{"formula": "rocksalt AlAs", "sg": "Fm-3m", "xc": "PET-MAD-S 1.6 (machine-learned potential)", "formation energy from the elements [eV/atom]": -0.3, "experiment": "AlAs (F-43m): formation enthalpy -120 kJ/mol"}
{"formula": "TaSbO5", "sg": "Pm", "xc": "AM05", "average high-frequency dielectric constant": 4.663, "direction-averaged n(0)": 2.159}
{"formula": "GaAlNAs", "sg": "P3m1", "case": "on the lattice of GaAlNP", "xc": "PW91", "remark": "doubtful", "DOS within ~0.2 eV of E_F [states/eV per atom]": 0.124}
{"formula": "MoTi", "sg": "Pm-3m", "case": "on the lattice of WMo", "xc": "DFT (PBEsol)", "remark": "without LO-TO splitting", "ω_max(Γ) [cm^-1]": 244}
{"formula": "Ga2PtLu", "sg": "P4/mmm", "xc": "DFT (PBE)", "calculated bandgap [eV]": 0.0}
{"formula": "Al3Ta", "sg": "I4/mmm", "case": "on the lattice of NiAl3", "xc": "SCAN", "DOS within ~0.2 eV of E_F [states/eV per atom]": 0.121}
{"formula": "NiPdPt2Co2", "sg": "C2/m", "case": "at 1.5 GPa", "xc": "DFT (PBE)", "magnetization M [μB/atom]": 0.9}
{"formula": "NiPdSi2", "sg": "Pmn21", "xc": "r2SCAN meta-GGA", "DOS within ~0.2 eV of E_F [states/eV per atom]": 0.275}